Simulation summary

Task: estimate the PET-OMAD-S+D3(BJ) (machine-learned potential) result for BiFS (P4/nmm) (cell parameters taken from YSF).
Answer: Hill shear modulus 61.77 GPa, E<sub>VRH</sub> 165.7 GPa, elastic constant C<sub>11</sub> 234.1 GPa, elastic constant C<sub>12</sub> 152.4 GPa, elastic constant C<sub>13</sub> 136.0 GPa and elastic constant C<sub>33</sub> 252.1 GPa

Task: estimate the MACE-MPA-0 (machine-learned potential) result for BPRu<sub>2</sub>Y (Cmcm).
Answer: Hill shear modulus 65.18 GPa, E<sub>VRH</sub> 174.3 GPa, VRH Poisson's ratio 0.337, longitudinal sound speed in the polycrystalline material 6.022 km/s, S-wave velocity of the polycrystalline material 2.986 km/s and Debye characteristic temperature from elastic data 403.5 K

Q: What does PET-OMat-S (machine-learned potential) give for Cu<sub>2</sub>DyGa<sub>2</sub> (I4/mmm)?
A: The Hill shear modulus is 26.58 GPa, the E<sub>VRH</sub> is 72.69 GPa, the elastic constant C<sub>11</sub> is 128.4 GPa, the elastic constant C<sub>12</sub> is 64.42 GPa, the elastic constant C<sub>13</sub> is 80.34 GPa and the elastic constant C<sub>33</sub> is 115.2 GPa.

Task: estimate the DFT (PBEsol) result for MgPbSeTe (P2/m).
Answer: Hill shear modulus 26.61 GPa, E<sub>VRH</sub> 68.27 GPa, VRH Poisson's ratio 0.283, longitudinal sound speed in the polycrystalline material 3.619 km/s and S-wave velocity of the polycrystalline material 1.992 km/s

Task: estimate the SevenNet-l3i5 (machine-learned potential) result for Cu<sub>2</sub>GeTe<sub>4</sub>Zn (Aem2).
Answer: Hill shear modulus 15.38 GPa, E<sub>VRH</sub> 41.45 GPa, highest Γ-point phonon frequency of the simulation cell 208.2 cm^-1, ΔE relative to the I-4 configuration 34.77 meV/atom, VRH Poisson's ratio 0.347 and longitudinal sound speed in the polycrystalline material 3.398 km/s

Task: estimate the DFT (PBEsol) result for Sr2HgPAs (Cmc21).
Answer: Hill shear modulus 27.89 GPa, E<sub>VRH</sub> 69.87 GPa, VRH Poisson's ratio 0.253, longitudinal sound speed in the polycrystalline material 3.776 km/s and S-wave velocity of the polycrystalline material 2.172 km/s

Task: estimate the SevenNet-l3i5 (machine-learned potential) result for ordered Sc<sub>3</sub>Sn<sub>0.5</sub>Ge<sub>0.5</sub>O<sub>2</sub> (C2/m).
Answer: Hill shear modulus 45.88 GPa, E<sub>VRH</sub> 118.8 GPa, VRH Poisson's ratio 0.295, longitudinal sound speed in the polycrystalline material 5.744 km/s, S-wave velocity of the polycrystalline material 3.096 km/s and Debye characteristic temperature from elastic data 415.6 K

Task: estimate the optPBE-vdW result for Al<sub>2</sub>N<sub>4</sub>SiZn (I-42m).
Answer: Hill shear modulus 120.8 GPa, E<sub>VRH</sub> 299.9 GPa, elastic constant C<sub>11</sub> 293.0 GPa, elastic constant C<sub>12</sub> 138.2 GPa and elastic constant C<sub>13</sub> 149.2 GPa

Task: estimate the PET-OMAD-S (machine-learned potential) result for CdHg2Zn2S5 (C2221).
Answer: Hill shear modulus 21.26 GPa, E<sub>VRH</sub> 57.52 GPa, VRH Poisson's ratio 0.353, longitudinal sound speed in the polycrystalline material 3.972 km/s, S-wave velocity of the polycrystalline material 1.895 km/s and Debye characteristic temperature from elastic data 224.6 K

Task: estimate the BLYP result for MgHg3S4 (P-43m).
Answer: Hill shear modulus 16.64 GPa, E<sub>VRH</sub> 44.26 GPa, elastic constant C<sub>11</sub> 56.12 GPa, elastic constant C<sub>12</sub> 37.18 GPa and elastic constant C<sub>44</sub> 24.25 GPa

Q: What does PET-OMAD-S (machine-learned potential) give for Sb<sub>3</sub>TeY<sub>4</sub> (Pmm2)?
A: The Hill shear modulus is 33.67 GPa, the E<sub>VRH</sub> is 85.27 GPa, the VRH Poisson's ratio is 0.266, the longitudinal sound speed in the polycrystalline material is 4.197 km/s, the S-wave velocity of the polycrystalline material is 2.369 km/s and the Debye characteristic temperature from elastic data is 254.3 K.

Q: What does PET-OMat-S (machine-learned potential) give for Ru<sub>6</sub>Ti<sub>5</sub>W (Cmmm) (cell parameters taken from WRu<sub>6</sub>Al<sub>5</sub>)?
A: The Hill shear modulus is 120.9 GPa, the E<sub>VRH</sub> is 317.9 GPa, the VRH Poisson's ratio is 0.315, the longitudinal sound speed in the polycrystalline material is 6.588 km/s, the S-wave velocity of the polycrystalline material is 3.425 km/s and the Debye characteristic temperature from elastic data is 475.5 K.

Task: estimate the DFT-LDA result for ordered Sc<sub>0.25</sub>In<sub>0.75</sub>N (Pm-3m).
Answer: Hill shear modulus 114.2 GPa, E<sub>VRH</sub> 288.0 GPa, elastic constant C<sub>11</sub> 323.2 GPa, elastic constant C<sub>12</sub> 139.6 GPa and elastic constant C<sub>44</sub> 132.2 GPa

Q: What does MACE-MPA-0 (machine-learned potential) give for Fe<sub>3</sub>Ni<sub>6</sub>PdRh<sub>2</sub> (Pmm2)?
A: The Hill shear modulus is 93.75 GPa, the E<sub>VRH</sub> is 242.9 GPa, the VRH Poisson's ratio is 0.296, the longitudinal sound speed in the polycrystalline material is 5.871 km/s, the S-wave velocity of the polycrystalline material is 3.162 km/s and the Debye characteristic temperature from elastic data is 455.5 K.

Q: What does SevenNet-l3i5 (machine-learned potential) give for Cd5Hg2S7 (R3m)?
A: The Hill shear modulus is 15.12 GPa, the E<sub>VRH</sub> is 41.39 GPa, the elastic constant C<sub>11</sub> is 77.14 GPa, the elastic constant C<sub>12</sub> is 42.51 GPa, the elastic constant C<sub>13</sub> is 37.75 GPa and the elastic constant C<sub>33</sub> is 80.97 GPa.

Q: What does MACE-MPA-0 (machine-learned potential) give for MnCoBi3 (Cmmm)?
A: The Hill shear modulus is 13.96 GPa, the E<sub>VRH</sub> is 37.85 GPa, the VRH Poisson's ratio is 0.356, the longitudinal sound speed in the polycrystalline material is 2.490 km/s, the S-wave velocity of the polycrystalline material is 1.178 km/s and the Debye characteristic temperature from elastic data is 135.9 K.